Calculated properties

the reaction ZrHF3* + H* → ZrF3* + H2* on Al-terminated D023-ZrAl3(110) was studied in rev-vdW-DF2 (remark: the saddle is mainly another motion than the bond's breaking), where its r(Zr···H) of the scissile bond in the transition structure equals 2.47 Å, its transition-state H–H distance for the bond being formed equals 0.77 Å, its imaginary frequency of the transition state (magnitude, rigid slab) equals 128 cm^-1, its total net Bader charge of the adsorbed species in the TS geometry equals -0.89 e and its ZPE correction to Ea,fwd equals -0.01 eV.